Computed values

HSE06 hybrid DFT run on Be2ZnCdO4 (space group Pc, monoclinic), carriers: electrons finished: minimum eigenvalue of the electron effective mass tensor at the HSE06 level = 0.35 m_0, largest principal electron effective mass (HSE06) = 0.41 m_0, assured m*_DOS,e (HSE06) = 0.37 m_0, HSE06 Fermi surface complexity factor for electrons = 1, assured Nv*K* for electrons (HSE06) = 1, minimum direct CB1–CB2 splitting near the CBM (HSE06, up to 5 eV) = 3.30 eV
HSE06 hybrid DFT run on Ga2TaSbO8 (space group Pc), carriers: electrons finished: minimum eigenvalue of the electron effective mass tensor at the HSE06 level = 0.38 m_0, largest principal electron effective mass (HSE06) = 0.53 m_0, assured m*_DOS,e (HSE06) = 0.43 m_0, HSE06 Fermi surface complexity factor for electrons = 0.9, assured Nv*K* for electrons (HSE06) = 0.9, smallest HSE06-calculated vertical energy difference between the electron band and the next band near the CB edge = 0.45 eV
HSE06 hybrid DFT run on Ba2MgGe2O7 (space group P-421m), carriers: electrons finished: minimum eigenvalue of the electron effective mass tensor at the HSE06 level = 0.42 m_0, largest principal electron effective mass (HSE06) = 0.44 m_0, assured m*_DOS,e (HSE06) = 0.42 m_0, HSE06 Fermi surface complexity factor for electrons = 1, assured Nv*K* for electrons (HSE06) = 1, smallest HSE06-calculated vertical energy difference between the electron band and the next band near the CB edge = 1.86 eV